Computed values

[LAK on r²SCAN geometries] amorphous In-Ga oxide (In:Ga = 1:2), O atom (bonded to 3 Ga; 3.45 Å from the defect) at an O vacancy (charge 0; the missing O was bonded to 3 In and 1 Ga; nearest metals Ga at 1.8 Å, In at 2.0 Å, In at 2.0 Å, In at 2.8 Å and In at 3.6 Å) (remark: such values missed their lab check; a learned potential made the glass): ¹⁷O quadrupole coupling constant (C_Q) = 4.43 MHz
[HSE06 on r²SCAN geometries] non-crystalline Ga-Zn oxide of metal composition Ga:Zn = 1:5, O atom (of a hydroxyl; neighbours Zn at 1.98 Å (which has 4 O), Zn at 1.98 Å (4 O), Zn at 2.15 Å (5 O); H at 0.972 Å; 0.97 Å from the defect) at interstitial H (charge -1; as a hydroxyl; nearest metals Zn at 2.4 Å, Zn at 2.5 Å, Zn at 2.5 Å, Zn at 2.8 Å and Zn at 3.1 Å) (remark: such values missed their lab check; a learned potential made the glass; it may ionize in a larger cell; metals trap two of the electrons, and in HSE06 such forms are almost never as stable as charge +1): ¹⁷O quadrupole coupling constant (C_Q) = -6.30 MHz, EFG tensor asymmetry = 0.30
[HSE06 on r²SCAN geometries] amorphous In-Zn oxide (In:Zn = 2:1), O atom (bonded to 3 In and 1 Zn; to 2 In and 1 Zn without the defect; 2.91 Å from the defect) at an O vacancy holding two H (charge 0; as two H on metals; the missing O was bonded to 4 In; nearest metals In at 1.7 Å, In at 2.4 Å, In at 2.4 Å, In at 2.8 Å and Zn at 3.7 Å) (remark: such values missed their lab check; a learned potential made the glass; includes a lasting rearrangement of the glass): ¹⁷O quadrupole coupling constant (C_Q) = -2.34 MHz
[HSE06 on r²SCAN geometries] amorphous indium gallium zinc oxide with an atomic ratio of In:Ga:Zn = 2:1:1, O atom (bonded to 2 In and 2 Zn at 1.94 to 2.23 Å), pristine structure from quench run 8 (remark: such values missed their lab check; a learned potential made the glass): ¹⁷O quadrupole coupling constant (C_Q) = 2.52 MHz
[HSE06 on r²SCAN geometries] amorphous indium gallium zinc oxide with an atomic ratio of In:Ga:Zn = 1:3:2, O atom (bonded to 1 In, 1 Ga and 1 Zn; 3.26 Å from the defect) at interstitial H (charge +1; as a hydroxyl; nearest metals Zn at 2.3 Å, In at 2.6 Å, Ga at 2.8 Å, Zn at 2.9 Å and Ga at 2.9 Å) (remark: such values missed their lab check; a learned potential made the glass; includes a lasting rearrangement of the glass): ¹⁷O quadrupole coupling constant (C_Q) = 4.28 MHz
[HSE06 on r²SCAN geometries] non-crystalline In-Ga oxide of metal composition In:Ga = 1:1, O atom (bonded to 3 In; 2.77 Å from the defect) at an O vacancy holding two H (charge 0; as two H on metals; the missing O was bonded to 2 In and 2 Ga; nearest metals Ga at 2.2 Å, Ga at 2.2 Å, In at 2.3 Å, In at 2.8 Å and In at 3.4 Å) (remark: such values missed their lab check; a learned potential made the glass): ¹⁷O quadrupole coupling constant (C_Q) = -3.52 MHz
[LAK on r²SCAN geometries] non-crystalline In-Ga oxide of metal composition In:Ga = 2:1, O atom (bonded to 4 In; to 4 In and 1 Ga without the defect; 2.68 Å from the defect) at an O vacancy holding two H (charge +2; as one H on metal and a hydroxyl; the missing O was bonded to 1 In and 2 Ga; nearest metals Ga at 2.0 Å, Ga at 2.1 Å, In at 2.4 Å, In at 3.0 Å and Ga at 3.7 Å) (remark: such values missed their lab check; a learned potential made the glass; the sign means little, as η is near 1): ¹⁷O quadrupole coupling constant (C_Q) = -1.24 MHz
[LAK on r²SCAN geometries] amorphous InGaZnO₄ generated with a cooling rate of 270 K/ps, O atom (bonded to 1 In, 2 Ga and 1 Zn; 3.34 Å from the defect) at an O vacancy with one H 2.7 Å away (charge -1; as H on metal; the missing O was bonded to 1 In, 1 Ga and 1 Zn; the metals nearest to the vacant site are In at 1.3 Å, Ga at 1.6 Å, Zn at 2.7 Å, In at 3.1 Å and Ga at 3.4 Å) (remark: such values missed their lab check; a learned potential made the glass; metals trap two of the electrons, and in HSE06 such forms are almost never as stable as charge +1): ¹⁷O quadrupole coupling constant (C_Q) = -1.50 MHz
[HSE06 on r²SCAN geometries] amorphous In2O3, O atom (bonded to 4 In at 2.12 to 2.24 Å), defect-free, quenched sample 7 (remark: such values missed their lab check; a learned potential made the glass): ¹⁷O quadrupole coupling constant (C_Q) = -1.73 MHz
[HSE06 on r²SCAN geometries] non-crystalline In-Zn oxide of metal composition In:Zn = 5:1, O atom (bonded to 3 In and 1 Zn; 3.18 Å from the defect) at interstitial H (charge +1; as a hydroxyl; nearest metals In at 2.6 Å, In at 2.6 Å, In at 2.6 Å, In at 2.8 Å and Zn at 2.8 Å) (remark: such values missed their lab check; a learned potential made the glass; includes a lasting rearrangement of the glass): ¹⁷O quadrupole coupling constant (C_Q) = -2.39 MHz
[HSE06 on r²SCAN geometries] amorphous indium gallium zinc oxide with an atomic ratio of In:Ga:Zn = 1:2:1, O atom (bonded to 2 Ga and 1 Zn at 1.82 to 1.98 Å), pristine structure from quench run 6 (remark: such values missed their lab check; a learned potential made the glass): ¹⁷O quadrupole coupling constant (C_Q) = 6.09 MHz
[DFT (r2SCAN)] amorphous indium gallium zinc oxide with an atomic ratio of In:Ga:Zn = 1:1:2, O atom (bonded to 1 Ga and 2 Zn; 2.41 Å from the defect) at interstitial H (charge -1; as H on metal; nearest metals Ga at 1.7 Å, Zn at 1.8 Å, Zn at 2.3 Å, Ga at 2.4 Å and Ga at 3.5 Å) (remark: such values missed their lab check; a learned potential made the glass; usually not the lowest form at this charge): ¹⁷O quadrupole coupling constant (C_Q) = 3.42 MHz, EFG tensor asymmetry = 0.80